Computed values

With r²SCAN, we obtain for BaSr3Au4Sn4 (space group C2/m) (remark: doubtful: it includes the strain energy of another functional's geometry) an E$_{mix}$ (ref. BaAuSn and SrAuSn, both P63/mmc) of 2.482 meV/atom.
With vdW-DF2, we obtain for ordered Ba$_{0.5}$Sr$_{0.5}$AuSn (space group Imm2) (remark: doubtful: it includes the strain energy of another functional's geometry) an E$_{mix}$ (ref. BaAuSn and SrAuSn, both P63/mmc) of 9.002 meV/atom.